DFT results

Sn2S2SeTe (space group Cm) by DFT-LDA → cell volume per atom 24.6 Å^3/atom
rhombohedral Au5 Cu1 Sn6 (space group R-3) by GGA-PBEsol → cell volume per atom 21.9 Å^3/atom
monoclinic Al1 As2 Ga1 In1 P1 (space group Cc) by GGA-PBEsol → cell volume per atom 23.5 Å^3/atom
tetragonal Ag2 Cs1 F6 Rb1 (space group I422) by PET-MAD-S 1.6 (machine-learned potential) (remark: doubtful) → cell volume per atom 17.0 Å^3/atom